Simulation summary

Q: What does PBEsol ΔSCF on r2SCAN+rVV10 geometries give for a surface Ru atom (bonded to O and 9 Ru, and to C and Ru of the adsorbate; 1.1 Å below the adsorbate-free surface's top heavy atom; one of 2 alike) beside reacted RuCpEt(CO)2 (split into C7H5O2Ru (on Ru) and C2H5 (on Ru)) on (2×2)-O/Ru(0001) (0.25 ML, hcp hollow) (adsorption density 0.99 nm⁻²) (remark: its lab check passed, but had no case like this; other products may be lower)?
A: The Ru 3d5/2 core-level binding energy relative to E_F (calibrated against one experimental peak) is 280.18 eV and the Ru 3d5/2 CLS relative to the substrate component is 0.18 eV.